TaGaAl2 (space group I4/mmm) by r²SCAN -> elastic constant (C11) 270 GPa, elastic constant (C12) 117 GPa, elastic constant (C13) 57.2 GPa, elastic constant (C33) 306 GPa, elastic constant (C44) 106 GPa, elastic constant (C66) 151 GPa